At the r2SCAN+D4 level, cadmium zirconium bromide (CdZrBr₆) [P3̄1c, #163] shows a theoretical band gap E_g of 2.87 eV.